Computed values

rVV10 gives Hf2N2AtBr (space group C2/c) an effective mass of electrons of 0.46 m_e.
PBEsol+D3(BJ) predicts that hexagonal NaBeAs (space group P-6m2, #187) (remark: doubtful) has an effective mass of electrons of 0.38 m_e.
N12 predicts that K2HgSiS3Se (space group Cm) has an effective mass of electrons of 0.26 m_e.
HSE06+D3(BJ) predicts that monoclinic Sc3HF2Br3I3 (space group Cm, #8) (remark: doubtful) has an effective mass of electrons of 0.97 m_e.
PBEsol gives tetragonal KAlGeO4 (space group I-4, #82) an effective mass of electrons of 0.48 m_e.
LDA (VWN) predicts that tetragonal Ac2SeSBr2 (space group P-4m2, #115) has an effective mass of electrons of 0.56 m_e.
LDA predicts that tetragonal Cs2SnF3Br (space group I4mm, #107) has an effective mass of electrons of 1.27 m_e.
r2SCAN gives rhombohedral CsSbTe2 (space group R3m, #160) an effective mass of electrons of 0.16 m_e.
SG4 gives monoclinic Cs2Na3LiAs2 (space group Pm, #6) (remark: doubtful: the gap is so narrow that the bands may be inverted) an effective mass of electrons of 0.10 m_e.
PBEsol predicts that rhombohedral Li4SrAs2 (space group R-3m, #166) has an effective mass of electrons of 0.38 m_e.
r2SCAN predicts that hexagonal FrLaS2 (space group P6_3/mmc, #194) has an effective mass of electrons of 0.60 m_e.
r2SCAN predicts that In3P2As (space group Imm2) has an effective mass of electrons of 0.05 m_e.
HSE06 predicts that tetragonal Pb4CdTeSe4 (space group I4/m, #87) has an effective mass of electrons of 0.20 m_e.
r²SCAN+D3(BJ) gives monoclinic Lu2TaNbO8 (space group P2, #3) an effective mass of electrons of 4.28 m_e.
r2SCAN predicts that trigonal KIrS2 (space group P-3m1, #164) has an effective mass of electrons of 0.45 m_e.
TASK predicts that orthorhombic BaTeI (space group Immm, #71) (remark: doubtful) has an effective mass of electrons of 0.46 m_e.
r2SCAN predicts that Cd6SSe2Te3 (space group P3m1) has an effective mass of electrons of 0.10 m_e.
PBEsol gives rhombohedral CaAl2B2O7 (space group R32, #155) an effective mass of electrons of 0.54 m_e.
LDA gives half-Heusler TiIrAs (space group F-43m, #216) an effective mass of electrons of 0.57 m_e.
r²SCAN+D3(BJ) predicts that monoclinic La2In2Se5S (space group Cm, #8) has an effective mass of electrons of 0.22 m_e.
mBEEF predicts that monoclinic K2SnHfTe2Se2 (space group P2/m, #10) (remark: doubtful) has an effective mass of electrons of 0.69 m_e.
LDA predicts that rhombohedral BaCa8As6 (space group R-3, #148) has an effective mass of electrons of 0.68 m_e.
PBEsol predicts that orthorhombic ZrGeO4 (zirconium germanate) (space group Cmmm, #65) has an effective mass of electrons of 0.37 m_e.
PBEsol gives rhombohedral Mg4SSe2Te (space group R3m, #160) an effective mass of electrons of 0.20 m_e.